SrCd2As2 (P-3m1); r²SCAN; density: 5.93 g/cm³; energy above competing phases: -92 meV/atom; cohesive energy: 2.72 eV/atom
Mg3In2O6 (C2/m); a calculation of effective masses (r2SCAN on HSE06's structure, without spin-orbit coupling); hole mass in the lightest direction: 1.48 mₑ; hole mass in the heaviest direction: 5.15 mₑ; holes' distance to the next band at their edge: 0.08 eV; electrons' least distance to the next band, among the states near their edge: 4.24 eV; holes' least distance to the next band, among the states near their edge: 0.02 eV
Li2MoOsAl4 (P4/mmm); r²SCAN; net magnetic moment: 0.00 μB/atom
tetragonal Ba2H4Rh (I4/mmm, tetragonal); r²SCAN; resistivity at 300 K of a square wire 8 nm wide in r2SCAN: 35.3 μΩ cm
cubic Li2MgPb (Fm-3m, cubic); r2SCAN with the coupling to phonons; Sommerfeld coefficient γ in r2SCAN: 2.88 mJ/(mol K²)
cubic Ge4Ir4Na3 (I-43m, cubic); GGA-PBEsol; phonon-limited resistivity at 300 K: 92.6 μΩ cm
orthorhombic HgRb2Te2 (Cmc2_1, orthorhombic); r2SCAN+rVV10; formation energy: -0.87 eV/atom
Mg2PdSi2 (I41/amd); GGA-PBEsol; net magnetic moment: 0.00 μB/atom
trigonal Al2MgRh3 (P-3m1, trigonal); phonons alone in r2SCAN, at 300 K; mean free path of electrons at 300 K in r2SCAN: 59.1 nm
rhombohedral Ga3GeS3 (R-3m, rhombohedral); r2SCAN+D4; formation energy: -0.63 eV/atom
rhombohedral Bi3KO6 (R3, rhombohedral); DD-RSH-CAM with spin-orbit coupling; calculated excess of the least direct gap over the band gap by DD-RSH-CAM: 0.48 eV
tetragonal Ba2K3Sb3 (I-42m, tetragonal), temperature: 300; Boltzmann equation in PET-MAD, on a structure that the potential relaxed and DFT didn't; mean lattice thermal conductivity at 300 K by the Boltzmann equation in a learned potential: 0.48 W/(m K); lattice thermal conductivity in its best direction at 300 K by the Boltzmann equation in a learned potential: 0.56 W/(m K); lattice thermal conductivity in its worst direction at 300 K by the Boltzmann equation in a learned potential: 0.32 W/(m K); ratio of the best direction's lattice thermal conductivity to the worst's at 300 K by the Boltzmann equation in a learned potential: 1.71; mean lattice thermal conductivity with one isotope of each element at 300 K by the Boltzmann equation in a learned potential: 0.48 W/(m K); mean width of the phonons, as a share of their frequency, at 300 K by the Boltzmann equation in a learned potential: 4.5 %
Sr4Al6WO16 (I-4); HSE; calculated band gap: 5.22 eV
monoclinic ordered Hf0.5Zr0.5Se0.5S2.5 (Pm, monoclinic); r2SCAN+rVV10, averaged at 300 K; mean hole mass: 1.47 mₑ
orthorhombic AuBaFTe (Cmme, orthorhombic); G0W0@r2SCAN (with r2SCAN's spin-orbit coupling added); calculated least direct gap by G0W0 with spin-orbit coupling: 2.55 eV; calculated excess of the least direct gap over the band gap by G0W0 with spin-orbit coupling: 0.02 eV
rhombohedral BaHgO2 (R-3m, rhombohedral); r2SCAN+rVV10; calculated Kane energy of the transition across the least direct gap: 0.00 eV
monoclinic GeMg2NiO5 (Cm, monoclinic); r²SCAN; net magnetic moment: 0.00 μB/atom
trigonal C2Ga2HfNb3 (P3m1, trigonal); GGA-PBEsol; phonon-limited resistivity at 300 K: 29.1 μΩ cm
monoclinic F7NNb2 (C2/m, monoclinic); r2SCAN+D4; calculated band gap: 3.53 eV
cubic TaTc (Pm-3m, cubic); linear response in PBEsol; electron-phonon coupling λ: 0.13
hexagonal Al3CuLi2 (P6_3/mmc, hexagonal); r²SCAN; net magnetic moment: 0.00 μB/atom
tetragonal SZr (I4_1md, tetragonal); r²SCAN; net magnetic moment: 0.00 μB/atom
tetragonal Cs2F5Lu (I-4m2, tetragonal); r²SCAN; volume: 23.1 Å³/atom
tetragonal BaO4SrTi (I4mm, tetragonal); r2SCAN+rVV10; calculated band gap: 2.35 eV
orthorhombic PTiV (Pnma, orthorhombic); r²SCAN; formation energy: -1.18 eV/atom
TlCdF3 (Pm-3m); r²SCAN; mean electron effective mass: 0.61 m_e
rhombohedral GeO3Ti (R-3, rhombohedral); r2SCAN+rVV10, averaged at 300 K; mean hole mass: 0.62 mₑ
tetragonal GaNbRu2 (I4/mmm, tetragonal); r²SCAN; net magnetic moment: 0.00 μB/atom
trigonal GeO6PbTe (P312, trigonal); r²SCAN; net magnetic moment: 0.00 μB/atom
cubic InLiMgPd (F-43m, cubic); r²SCAN; volume: 16.9 Å³/atom
trigonal CSb2Ti2 (P-3m1, trigonal); r2SCAN+rVV10, from the Fermi surface; mean plasma frequency: 4.91 eV
cubic H6Pb2Ru (Fm-3m, cubic); r2SCAN+rVV10; net magnetic moment: 0.00 μB/atom